Calculated properties

TaV<sub>3</sub>CN (No. 8) was studied in r²SCAN, where its average volume per atom equals 11.4 Å^3/atom.